{"compound": "Co3Zn", "space_group": "R-3m", "system": "(11-20)-oriented surface, film 6.3 angstroms in thickness", "method": "PBEsol", "work function [eV]": 4.41}
{"compound": "Hf2TaS3Se3", "space_group": "R3", "system": "sheet, number of layers: 2", "method": "r²SCAN+D3(BJ)", "remark": "doubtful", "work function [eV]": 5.01}